DFT results

Compound & System & Theory & Remark & Hf-O bond distance [angstrom] & min. Hf-C bond distance [angstrom] & Longest Hf–C bond [angstrom] & Bond length between adsorbate Hf and surface O [angstrom] & Height above the topmost non-hydrogen atom of the adsorbate-free surface [angstrom] \\
\hline
Al2O3 (amorphous, 7.2 surface OH per nm²) & Hf atom (bonded to O and 11 C, and to O of the surface) of intact adsorbed Hf(MeCp)2Me(OMe), surface coverage 0.45 nm⁻² & r²SCAN+rVV10 & one small patch, and a learned potential made the glass; the surface is metastable, as it has a lower form; a bond of the surface opens & 2.22 & 2.30 & 2.60 & 2.22 & 1.6 \\